1. zinc-blende GaSb (F-43m), Be on Ga's site next to a vacancy of Sb, charge +2, C3v symmetry: RPBE at r2SCAN's lattice average distance between the defect Be and its 3 neighbouring Sb atoms in a supercell of 64 lattice sites sampled at a single k-point 2.394 angstrom